monoclinic V8CrRe intermetallic in C2/m by SG4 => near-Fermi-level density of states (DOS, window half-width ≈ 0.2 eV) 1.289 states/eV per atom